Formula; Space group; Method; Result
CsSbI₄; C2/c; r2SCAN+rVV10; net magnetic moment μ 0.00 μB per atom
Mg₂In₂Te₅; P3̄m1; DFT-r2SCAN; net magnetic moment μ 0.00 μB per atom
TiVMo₂; Fm3̄m; DFT-r2SCAN; "ρ 8.09 g/cc; ΔE vs. competing phases 69 meV atom⁻¹; cohesive energy 5.21 eV/atom; total DOS at the Fermi energy 1.22 per eV per atom"
Cu2BeSiS4; I-4; r2SCAN+rVV10; bulk elastic modulus 97 GPa